First-principles data

We ran MACE-MPA-0 (machine-learned potential) on TaW₃Ge₄Si₄ in No. 8 and found that its transverse speed of sound in a polycrystal is 3.657 km/s and its elastic Debye temperature is 492.9 K.
We ran PET-OMat-S (machine-learned potential) on RuIrPtNiAl₄ in No. 47 and found that its transverse speed of sound in a polycrystal is 2.899 km/s and its elastic Debye temperature is 405.8 K.
We ran PET-OMAD-S (machine-learned potential) on CdZn₅TeS₂Se₃ in No. 8 and found that its transverse speed of sound in a polycrystal is 2.223 km/s and its elastic Debye temperature is 260.2 K.
When Mg₂Ti₃SnO₁₀ in No. 8 is calculated with rigid-ion Morse (force field), the transverse speed of sound in a polycrystal is 4.261 km/s and the elastic Debye temperature is 619.5 K.
When InGaAl2O6 in R3 is calculated with SevenNet-l3i5+D3(BJ) (machine-learned potential), the transverse speed of sound in a polycrystal is 4.161 km/s and the elastic Debye temperature is 643.6 K.
We ran PET-OMat-S (machine-learned potential) on CrW3 in Fm-3m and found that its transverse speed of sound in a polycrystal is 2.733 km/s and its elastic Debye temperature is 367.7 K.
When Al3InB2N6 in P1 is calculated with PET-OMat-S (machine-learned potential), the transverse speed of sound in a polycrystal is 5.596 km/s and the elastic Debye temperature is 871.6 K.
When Pd₂AuAgCu₂Sn₂ in No. 6 is calculated with PET-OMAD-S (machine-learned potential), the transverse speed of sound in a polycrystal is 1.603 km/s and the elastic Debye temperature is 213.9 K.
When Al5InN6 in P31m is calculated with PBE, the transverse speed of sound in a polycrystal is 5.125 km/s and the elastic Debye temperature is 752.7 K.
We ran PET-OMAD-S (machine-learned potential) on Si₄GeCSn₂ in No. 8 and found that its transverse speed of sound in a polycrystal is 3.135 km/s and its elastic Debye temperature is 378.9 K.
When ordered Zr₀.₅Ti₀.₅Li in No. 74 is calculated with PET-OMat-S (machine-learned potential), the transverse speed of sound in a polycrystal is 2.269 km/s and the elastic Debye temperature is 275.6 K.
When Al5PAs4 in Imm2 is calculated with PBE, the transverse speed of sound in a polycrystal is 3.500 km/s and the elastic Debye temperature is 407.2 K.
When Sn₂PbSiGe₄ in No. 6 is calculated with PET-MAD-S 1.6 (machine-learned potential), the transverse speed of sound in a polycrystal is 2.254 km/s and the elastic Debye temperature is 246.5 K.
When Ag2In2Te3Se in Fmm2 is calculated with MACE-MPA-0 (machine-learned potential), the transverse speed of sound in a polycrystal is 1.420 km/s and the elastic Debye temperature is 147.7 K.
We ran PET-MAD-S 1.6 (machine-learned potential) on ordered ZrMo₀.₅W₁.₅N₃ in No. 8 and found that its transverse speed of sound in a polycrystal is 3.663 km/s and its elastic Debye temperature is 548.8 K.
When ordered Sc₀.₇₅Al₀.₁₂₅In₀.₁₂₅N in No. 3 is calculated with PET-OMAD-S (machine-learned potential), the transverse speed of sound in a polycrystal is 5.279 km/s and the elastic Debye temperature is 782.3 K.